Calculated properties

## bare Au(111), ordered monolayer of the amine C18H39N (R-NH2 → RNH2*, R = octadecyl), 3.92 molecules per nm², 2 per cell
rev-vdW-DF2 results
remark: this kind of calculation missed its lab check; without the herringbone reconstruction; not every molecule is bonded to the surface
height of the monolayer's topmost atom above that of the uncoated surface, excluding hydrogen atoms: 18.3 Å

## bare tetragonal SrTiO3(001), SrO-ended, ordered monolayer of the alcohol C8H18O (R-OH → RO* + H*, R = octyl, H* on a surface anion), surface density 3.3 molecules per nm², 1 in each cell
rev-vdW-DF2 results
remark: this kind of calculation missed its lab check
height of the monolayer's topmost atom above that of the uncoated surface, excluding hydrogen atoms: 7.6 Å